DFT results

Formula & Symmetry & Method & Refractive index perpendicular to the c axis at 589 nm & Refractive index n$_c$ at 589 nm \\
\hline
Ge3O4 & P42/mbc & r²SCAN shifted to the HSE06 gap & 2.21 & 2.27 \\